tetragonal Mn3Ga: theory against experiment

Band gap: calculated: TASK 0.00 eV; optB88-vdW 0.00 eV; LAK 0.00 eV; PBEsol+SOC 0.00 eV; PBEsol 0.00 eV; PBEsol+DMFT 0.00 eV; LDA 0.00 eV; WC 0.00 eV; r2SCAN 0.00 eV; PBE 0.00 eV; r²SCAN+rVV10 0.00 eV | experiment: 0 eV (tetragonal DO22, a metal, no gap)
Lattice constant c: calculated: r2SCAN 7.312 Å | experiment: 7.1 Å (tetragonal); 7.113 Å (D0_22, polycrystal, annealed at 400 C, XRD Rietveld refinement)
Density: calculated: PBE 7.7 g/cm³; r2SCAN 7.313 g/cm³ | experiment: 7184 kg/m³, or 7.184 g/cm³ (tetragonal, 300 K, from X-ray cell)
Net moment: calculated: optB88-vdW 0.445 μB/atom; LAK 0.593 μB/atom; PBE 0.43 μB/atom; PBEsol+SOC 0.453 μB/atom; r2SCAN 0.501 μB/atom; PBEsol 0.402 μB/atom; WC 0.447 μB/atom; LDA 0.294 μB/atom; TASK 0.885 μB/atom; r²SCAN+rVV10 0.495 μB/atom | experiment: 0.1 μB (saturation moment per atom, D0_22); 0.25 μB (saturation moment per atom, tetragonal D0_22, approximate value)
Lattice constant a: calculated: r2SCAN 3.817 Å | experiment: 3.91 Å (D0_22, polycrystal, annealed at 400 C, XRD Rietveld refinement)